Simulation summary

[DFT-PBEsol] P2Te5 [Fdd2] (remark: without LO-TO splitting): highest optical phonon frequency at Γ = 306 cm⁻¹
[DFT-PBEsol] In3Al2P3Sb2 [R3m, No. 160] (remark: without LO-TO splitting): highest optical phonon frequency at Γ = 421 cm⁻¹
[PET-MAD-S 1.6 (machine-learned potential)] Ti5Mo [Cmmm, No. 65] (remark: without LO-TO splitting): highest optical phonon frequency at Γ = 250 cm⁻¹
[PET-OMat-S (machine-learned potential)] Al3BP3Sb [P3m1, No. 156] (remark: without LO-TO splitting): highest optical phonon frequency at Γ = 585 cm⁻¹
[Stillinger-Weber (force field)] Hg5S2Se3 [I-4m2, No. 119] (remark: without LO-TO splitting): highest optical phonon frequency at Γ = 337 cm⁻¹
[DFT (LDA)] In2Sn [C2/m] (remark: without LO-TO splitting): highest optical phonon frequency at Γ = 115 cm⁻¹
[PET-OMat-S (machine-learned potential)] SbNO [Cc, No. 9], (001) in-plane biaxial strain of -0.5% (remark: without LO-TO splitting): highest optical phonon frequency at Γ = 812 cm⁻¹
[DFT-r2SCAN] RbGeSbBr6 [P312, No. 149], ε_[0001] = +2%, uniaxial (remark: without LO-TO splitting): highest optical phonon frequency at Γ = 188 cm⁻¹
[DFT-PBEsol] TaNbW2Mo8 [P-1, No. 2], (100) in-plane biaxial strain of +2.4%, no out-of-plane cell relaxation (remark: without LO-TO splitting): highest optical phonon frequency at Γ = 257 cm⁻¹
[DFT-r2SCAN] CaRhO6I [P312] (remark: without LO-TO splitting): highest optical phonon frequency at Γ = 673 cm⁻¹
[DFT (LDA)] PbSe [P4/nmm, No. 129] (remark: without LO-TO splitting): highest optical phonon frequency at Γ = 105 cm⁻¹
[PET-OMAD-S (machine-learned potential)] ZrAgGa2 [P4/mmm, No. 123], (001) in-plane biaxial strain of +3% (remark: without LO-TO splitting): highest optical phonon frequency at Γ = 212 cm⁻¹
[r²SCAN+D3(BJ)-ATM] ZrGe2O6 [P-31m, No. 162], sheared by +6.75% between the [11-20] and [0001] axes (remark: without LO-TO splitting): highest optical phonon frequency at Γ = 809 cm⁻¹
[PET-OMat-S+D3(BJ) (machine-learned potential)] InGa2AlP4 [I-4, No. 82] (remark: without LO-TO splitting): highest optical phonon frequency at Γ = 426 cm⁻¹
[DFT-r2SCAN] TiO2 [Pna21, No. 33] (remark: without LO-TO splitting): highest optical phonon frequency at Γ = 1010 cm⁻¹ [experiment: TiO2 (rutile, P42/mnm): highest zone-centre phonon 826 cm⁻¹ (single crystal, B2g mode)]
[PET-MAD-S 1.6 (machine-learned potential)] ScGaAl [Pmma, No. 51] (remark: without LO-TO splitting): highest optical phonon frequency at Γ = 419 cm⁻¹